[r2SCAN+rVV10] La6AuTe5 [C2/m] (remark: metallic, and in good metals electrons carry most of the heat): ratio of bulk modulus to shear modulus = 2.07, v_l = 3.70 km/s, shear sound velocity = 2.00 km/s, Debye sound velocity v_D = 2.24 km/s, Debye temperature = 207 K, κ_ph,min = 0.41 W/(m·K)